Computed values

Al0.25Ga0.75N with Si3N4 films on its polar faces, N atom (bonded to 4 Si at 1.75 to 1.93 Å; 2.1 Å from the defect's centre; 4.2 Å into the amorphous Si3N4 from the interface at the N face (000-1) of Al0.25Ga0.75N) at an N vacancy (charge +1; 4.0 Å into the amorphous Si3N4 from the interface at the N face (000-1) of Al0.25Ga0.75N) in a stack by HSE06 ΔSCF (remark: atoms' shifts narrowly missed their lab check; one small model of the interface; includes this model's interface dipole) → N 1s binding energy shift referenced to the average in the interior of defect-free Al0.25Ga0.75N 1.76 eV
a-HfO2 between two TiN(001) contacts, N atom (bonded to 6 Ti at 2.05 to 2.20 Å; bonded to the added Ti; in the electrode's outer plane) at Ti on Hf's site (2.1 Å into the amorphous HfO2 from the electrode's outer plane) in a stack by r2SCAN ΔSCF (remark: atoms' shifts narrowly missed their lab check; one small model of the interface; the stack has a lower, rebuilt form) → change in the same atom's N 1s binding energy on introducing the defect 0.12 eV
(100)-oriented Si0.5Ge0.5 with a bare surface (tilted dimers, p(2×2) superstructure), N atom (in C9H17HfN2; bonded to 2 C and Hf; one of 2 alike) of reacted HfCp(NMe2)3 (split into C9H17HfN2 (on Ge) and C2H6N (on Si)), at a coverage of 0.82/nm² by r2SCAN ΔSCF on r2SCAN+rVV10 geometries (remark: not checked against measurements; one random arrangement of the alloy; other products may be lower) → core-level N 1s binding-energy shift relative to N bonded to 2 C and Hf in gaseous HfCp(NMe2)3, a mean over 3 such atoms 0.25 eV, initial-state N 1s chemical shift relative to N bonded to 2 C and Hf in gaseous HfCp(NMe2)3, averaged over 3 such sites 1.60 eV, ΔEFS(N 1s) relative to N bonded to 2 C and Hf in gaseous HfCp(NMe2)3, mean over 3 such atoms -1.35 eV
amorphous InGaZnO4 with 6.9 OH groups/nm², N atom (bonded to 2 C and Ga, and to Ga of the surface) of intact adsorbed Ga(NMe2)3, at a coverage of 0.86/nm² by HSE06 ΔSCF on r2SCAN+rVV10 geometries (remark: not checked against measurements; one small patch, and a learned potential made the glass; the surface is metastable, as it has a lower form; a bond of the surface opens) → core-level N 1s binding-energy shift (relative to N bonded to 2 C and Ga in gaseous Ga(NMe2)3) 0.64 eV
m-zirconium dioxide, germanium-nitrogen pair (Ge_Zr–N_O), charge +3, on the O site with 3 Zr at 2.05 to 2.16 Å, atom: N with 2 O at 1.40 to 1.45 Å, 1 Ge at 1.89 Å and 1 Zr at 2.50 Å, part of the defect by PBEsol ΔSCF on r2SCAN geometries (remark: such values missed their lab check) → N 1s XPS chemical shift vs. N on the O site (q = -1) 6.58 eV
clean GaAs(110) surface, N atom (bonded to 2 C and Hf, and to Ga of the surface) of intact adsorbed HfCp(NMe2)3, at a coverage of 0.74/nm² by PBEsol ΔSCF on r2SCAN+rVV10 geometries (remark: not checked against measurements) → core-level N 1s binding-energy shift relative to N bonded to 2 C and Hf in gaseous HfCp(NMe2)3, a mean over 3 such atoms 0.52 eV
gallium(III) nitride (GaN), arsenic-germanium pair (As_N–Ge_Ga), charge +1, atom: N with 1 Ge at 1.88 Å and 3 Ga at 1.96 to 2.00 Å, 1.9 Å from the defect by PBEsol ΔSCF on r2SCAN geometries (remark: such values missed their lab check) → change in nitrogen 1s binding energy from its perfect-crystal value 0.83 eV
Si3N4 layer on the (111) surface of silicon, N atom (bonded to 3 Si at 1.71 to 1.76 Å; 3.9 Å from the defect's centre; 4.3 Å into the amorphous Si3N4 from the interface) at an N vacancy (charge +1; 3.6 Å into the amorphous Si3N4 from the interface) in a stack by HSE06 ΔSCF (remark: atoms' shifts narrowly missed their lab check; one small model of the interface; atoms move off their sites) → nitrogen 1s binding energy minus its average over the interior of the amorphous Si3N4 lacking the defect 0.80 eV
α-cristobalite SiO2(101) with 4.9 single silanols per nm², N atom (in C2H6GaN; bonded to 2 C and Ga; accepting an H bond from O) of the adsorbed product of the step O-Ga(NMe2)2* + H → O-Ga(NMe2)* + HNMe2 (earlier: Ga(NMe2)3 monomer binds at O-H and loses NMe2 as HNMe2), coverage 0.61 per nm² by PBEsol ΔSCF on r2SCAN+rVV10 geometries (remark: not checked against measurements; the product may have lower forms) → core-level N 1s binding-energy shift (relative to N bonded to 2 C and Ga in gaseous Ga(NMe2)3) 0.50 eV
Al0.25Ga0.75N coherently grown on (0001)-oriented GaN, N atom (bonded to 4 Ga at 1.88 to 1.98 Å; 3.2 Å from the defect's centre; 1.6 Å into the GaN from the interface at the Ga face (0001) of GaN) at an N vacancy with added F (charge +2; 1.6 Å into the GaN from the interface at the Ga face (0001) of GaN) in a stack by HSE06 ΔSCF (remark: atoms' shifts narrowly missed their lab check; one small model of the interface; the alloy is an ordered stand-in) → N 1s binding energy shift referenced to the average in the interior of defect-free GaN 0.98 eV
zinc blende boron nitride, carbon-carbon pair (C_B–C_B), charge 0, atom: N with 3 B at 1.48 to 1.49 Å, 2.3 Å from the defect by PBEsol ΔSCF on r2SCAN geometries (remark: such values missed their lab check) → change in nitrogen 1s binding energy from its perfect-crystal value -2.06 eV
clean (110) surface of tantalum, N atom (in NH2; bonded to 2 H, and to 3 Ta of the surface) of the adsorbed product of the step NH3 → NH2* + H* (NH3 dissociates at a bond to H), at a coverage of 0.81/nm² by r2SCAN ΔSCF on r2SCAN+rVV10 geometries (remark: not checked against measurements; the product may have lower forms) → work-function-corrected N 1s binding energy shift vs. N with 3 bonded H neighbours in NH3 vapour (Φ of the adsorbate-free surface added) -2.07 eV, nitrogen 1s chemical shift (initial-state part, relative to nitrogen bonded to 3 H in NH3 vapour, after adding the work function of the surface without adsorbates) 2.42 eV, final-state (FS) term of the N 1s CLS (ref. N bound to 3 H in NH3 gas, adsorbate-free surface WF added) -4.49 eV
hydroxyl-covered wurtzite-type ZnO(0001) bearing 5.6 bridge-bonded OH groups per square nanometer, N atom (in C4H13N2OSn; bonded to 2 C and Sn, and to Zn of the surface) of the adsorbed product of the step O-Sn(NMe2)3* + H2O → O-Sn(NMe2)2(OH)* + HNMe2 (earlier: Sn(NMe2)4 binds at O-H and loses NMe2 as HNMe2), at a coverage of 0.92/nm² by r2SCAN ΔSCF on r2SCAN+rVV10 geometries (remark: not checked against measurements; the slab has an unscreened polarization field; the product may have lower forms) → N 1s core-level shift relative to N bonded to 2 C and Sn in gas-phase Sn(NMe2)4 -1.95 eV, initial-state N 1s CLS (ref.: N bonded to 2 C and Sn in gas-phase Sn(NMe2)4) -0.71 eV, final-state (screening) part of the N 1s shift relative to N bonded to 2 C and Sn in gaseous Sn(NMe2)4 -1.24 eV
bare, unpassivated (001) surface of the C54 polymorph of TiSi2, N atom (in C9H17N2Zr; bonded to 2 C and Zr) of reacted ZrCp(NMe2)3 (split into C9H17N2Zr (on Si and Ti) and C2H6N (on Ti)), at a coverage of 0.64/nm² by PBEsol ΔSCF on r2SCAN+rVV10 geometries (remark: not checked against measurements; the thin slab distorts; the surface is metastable, as it has a lower form; other products may be lower) → core-level N 1s binding-energy shift (relative to N bonded to 2 C and Zr in gaseous ZrCp(NMe2)3, a mean over 3 such atoms, after adding the adsorbate-free surface's work function) -1.12 eV
m-phase HfO2(001) contacted on both sides by TaN(001), N atom (bonded to 1 Hf at 2.15 Å and 4 Ta at 2.26 to 2.32 Å; 2.7 Å from the defect's centre; 1.0 Å outside the electrode's outer plane) at interstitial H (1.8 Å into the monoclinic HfO2(001) from the electrode's outer plane) in a stack by LAK ΔSCF on r2SCAN geometries (remark: atoms' shifts narrowly missed their lab check; one small model of the interface; the stack has a lower, rebuilt form) → change in the same atom's N 1s binding energy on introducing the defect -0.77 eV
bixbyite-phase In2O3(111) after hydroxylation, with 3.4 OH/nm² in bridging positions, N atom (in C4H13N2Si; bonded to 2 C and Si, and to In of the surface) of the adsorbed product of the step O-H* + SiH(NMe2)3 → O-SiH(NMe2)2* + HNMe2, at a coverage of 0.56/nm² by PBEsol ΔSCF on r2SCAN+rVV10 geometries (remark: not checked against measurements; the product may have lower forms) → N 1s BE shift relative to N coordinated to 2 C and one Si in tris(dimethylamino)silane (TDMAS) vapor -0.37 eV